Computed values

At the DFT-HSE06 level, a neutral silicon vacancy defect in Ba$_3$Ga$_2$Si$_2$ [Immm] (35-atom cell, from the pure elements) (remark: doubtful: it includes the strain energy of another functional's geometry) shows a ΔE$_f$ of 1.95 eV.
According to BEEF-vdW, a neutral gallium vacancy defect (5-fold site) in La$_2$Pd$_4$Ga$_3$Si [C222] (30-atom cell, from the pure elements) (remark: doubtful: it includes the strain energy of another functional's geometry) has a ΔE$_f$ of 1.38 eV.
According to DFT-r2SCAN, a neutral aluminum vacancy defect (site 2 of 3) in CuAl$_5$ [P$\bar{3}$m1] (24-atom cell, Cu-rich) has a ΔE$_f$ of 0.57 eV.
According to r²SCAN+rVV10, a neutral chromium vacancy defect (next to 8 Cr) in WCr$_3$ [P4/mmm] (32-atom cell, W-rich) (remark: doubtful: it includes the strain energy of another functional's geometry) has a ΔE$_f$ of 3.68 eV.
According to PET-OMat-S+D3(BJ) (machine-learned potential), a neutral Lu vacancy (site 1 of 2) in Lu2Te3 [Fddd] (40-atom cell, Te-rich) has a ΔE$_f$ of 2.13 eV.
At the DFT-PBEsol level, a neutral magnesium vacancy defect (site 3 of 3) in Mg$_5$VO$_6$ [C2/m] (36-atom cell, from the pure elements) shows a ΔE$_f$ of 1.29 eV.
According to DFT (LDA), a neutral zinc vacancy defect (site 6 of 7) in MgZn$_7$S$_7$Te [P1] (32-atom cell, from the pure elements) (remark: doubtful: it includes the strain energy of another functional's geometry) has a ΔE$_f$ of 3.79 eV.
At the r²SCAN+rVV10+SOC level, a neutral sodium vacancy defect in NaZnP [P6$_3$/mmc] (24-atom cell, from the pure elements) (remark: doubtful: it includes the strain energy of another functional's geometry) shows a ΔE$_f$ of 2.18 eV.
At the r²SCAN+SOC level, a neutral antimony-on-aluminum antisite defect (site 2 of 2) in Ga$_4$Al$_2$AsSb$_5$ [P1] (36-atom cell, from the pure elements) (remark: doubtful: it includes the strain energy of another functional's geometry) shows a ΔE$_f$ of 2.19 eV.
At the DFT-r2SCAN level, a neutral hydrogen vacancy defect in CoC$_6$N$_6$H$_3$ [P$\bar{3}$1m] (32-atom cell, from the pure elements) shows a ΔE$_f$ of 3.72 eV.
According to DFT-PBEsol, a neutral oxygen vacancy defect (next to 1 Bi, 1 Ir and 1 Sc) in Sc$_2$IrBiO$_8$ [Cmmm] (24-atom cell, from the pure elements) (remark: not the ground state) has a ΔE$_f$ of 2.73 eV.
At the PET-OMat-S (machine-learned potential) level, a neutral S vacancy (site 2 of 2) in Ta6CoC3S6 [C2/m] (32-atom cell, from the pure elements) shows a ΔE$_f$ of 2.06 eV.
At the DFT-HSE06 level, a neutral rhodium-on-germanium antisite defect in Mg$_2$RhAl$_4$Ge$_2$ [C2/m] (36-atom cell, from the pure elements) (remark: doubtful: it includes the strain energy of another functional's geometry) shows a ΔE$_f$ of -1.79 eV.
At the DFT-r2SCAN level, a neutral silicon-on-nitrogen antisite defect (site 1 of 2) in Hf$_4$SiN$_3$ [P6$_3$/mmc] (64-atom cell, from the pure elements) (remark: doubtful) shows a ΔE$_f$ of 5.73 eV.
According to DFT-HSE06, neutral argon in an interstitial position in KMg$_2$Cd$_2$As$_3$ [R$\bar{3}$m] (32-atom cell, from the pure elements) (remark: doubtful: it includes the strain energy of another functional's geometry) has a ΔE$_f$ of 2.32 eV.
According to DFT-PBEsol, a neutral phosphorus vacancy defect (site 2 of 2) in In$_6$P$_2$As$_3$Sb [P1] (24-atom cell, from the pure elements) has a ΔE$_f$ of 2.14 eV.
According to DFT-r2SCAN, a neutral nitrogen vacancy defect (site 3 of 6) in ScIn$_3$Ga$_2$N$_6$ [P3m1] (36-atom cell, from the pure elements) has a ΔE$_f$ of 2.04 eV.
At the DFT-r2SCAN level, a neutral Al-on-Co antisite in CoAl5 [I4/mcm] (24-atom cell, Co-rich) shows a ΔE$_f$ of 3.26 eV.
According to SCAN, a neutral silver-on-germanium antisite defect in Ag$_2$PbGeS$_4$ [Ama2] (32-atom cell, from the pure elements) (remark: doubtful: it includes the strain energy of another functional's geometry) has a ΔE$_f$ of 3.27 eV.
At the optB88-vdW level, a neutral sulfur vacancy defect (site 2 of 3) in Pb$_4$S$_3$Se [P2/m] (32-atom cell, from the pure elements) (remark: doubtful: it includes the strain energy of another functional's geometry) shows a ΔE$_f$ of 2.59 eV.
According to MACE-MPA-0+D3(BJ) (machine-learned potential), a neutral oxygen vacancy defect (site 5 of 6) in Hf$_3$ZrO$_8$ [Amm2] (24-atom cell, from the pure elements) has a ΔE$_f$ of 5.90 eV.
According to PET-MAD-S 1.6 (machine-learned potential), a neutral scandium vacancy defect (8-fold site) in Sc$_3$HfCu$_2$ [P4/mmm] (24-atom cell, from the pure elements) has a ΔE$_f$ of 2.63 eV.
According to DFT-r2SCAN, a neutral zirconium vacancy defect (site 2 of 2) in a sheet of Zr$_3$TaSe$_8$ (36-atom cell, from the pure elements) has a ΔE$_f$ of 6.25 eV.
According to DFT-PBEsol, a neutral aluminum vacancy defect (6-fold site) in Ir$_2$Al$_3$ [P$\bar{3}$m1] (45-atom cell, Al-rich) has a ΔE$_f$ of 3.22 eV.